With r2SCAN, we obtain for tetragonal lanthanum palladium phosphide (La2Pd3P4) (No. 115) a magnetic moment of 0.00 μB per atom.